DFT results

CaNbIr₂Al (I4̄m2)
functional: r²SCAN
remark: metallic, and in good metals electrons carry most of the heat
electronic contribution to the thermal conductivity at 300 K (Wiedemann–Franz law): 14 W/mK
ratio of bulk to shear moduli (K/G): 4.03
longitudinal wave velocity: 4.54 km/s
S-wave velocity VS: 1.96 km/s
mean sound speed: 2.21 km/s
T_Debye: 246 K
κ_min: 0.65 W/mK

KTi₃Si₂O(PO₄)₆ (P3̄1c)
functional: r²SCAN+U
P 3p orbital occupancy per atom: 1.0
P 3p-band center vs. EF (occupied states): -8.16 eV
O 2p orbital occupancy per atom: 4.9
O 2p-band center vs. EF (occupied states): -5.93 eV

La₆Al₂SiS₁₄ (P3)
functional: r²SCAN
ab-plane hole mass: 2.6 m_0
hole effective mass along the c axis: 0.41 m_0

Cs₃CaZn₂F₉ (P3̄m1)
functional: r²SCAN
effective mass of conduction electrons within the a–b plane: 0.49 m_0
electron effective mass along [001]: 0.62 m_0

Sc₈Ni₂Ru (C2/m)
functional: r²SCAN
reflectance at 450 nm: 48 %
reflectance at 550 nm: 47 %
reflectance at 633 nm: 50 %
reflectance at 650 nm: 50 %

C₅H₅Br₂N (Pca2₁)
functional: r²SCAN+rVV10
density of states effective mass for electrons: 6.9 m_0
conduction band effective density of states Nc at 300 K: 4.5e+20 per cm³
CB1–CB2 separation: 0.00 eV
hole effective mass: 4.5 m_0
hole DOS effective mass: 7.7 m_0
effective density of states in the valence band at 300 K: 5.4e+20 per cm³

CsSmGeS₄ (P2₁2₁2₁)
functional: r²SCAN+rVV10
energy offset between the first and second valence bands: 0.00 eV

CH₃ClN₄O₄ (P2₁/c)
functional: r²SCAN+rVV10 shifted to the HSE06 gap
n (λ = 589 nm, E at 17° to c): 1.55
refractive index at 589 nm in a direction 31° from the a axis: 1.70
nb(589 nm): 1.71

LuPd₂Ge (Pnma)
functional: r²SCAN
Ge 4s orbital occupancy per atom: 1.3
Ge 4s-band center vs. EF (occupied states): -9.57 eV
Ge 4p orbital occupancy per atom: 3.0
Ge 4p-band center vs. EF (occupied states): -3.72 eV

LiAgGaBr₅ (C2/c)
functional: r²SCAN with spin–orbit coupling
spin splitting ΔEVB: 0.00 meV
spin-splitting parameter α of the valence band: 0.00 eV Å
spin splitting of the conduction band: 0.00 meV
conduction-band spin-splitting coefficient α: 0.00 eV Å

Ba₃PtO₅ (P4/mbm)
functional: r²SCAN
average Bader volume of Ba: 23.2 Å³
average Bader volume of Pt: 18.9 Å³
average Bader volume of O: 14.5 Å³

C₁₂H₁₂CuN₁₂ (C2/c)
functional: r²SCAN+rVV10
modulus of rigidity (G): 7.1 GPa
Young's modulus: 18.7 GPa
Poisson ratio (ν): 0.32
ρ: 1.82 g cm⁻³
hydrostatic bulk modulus: 15.9 GPa
elastic anisotropy index Aᵁ: 1.1